formula; space group; system; theory; electron affinity χ [eV]
(1 1 0) SnGe2 surface; Imma; 6.0 Å thick hydrogen-passivated film; DFT (r2SCAN); 2.99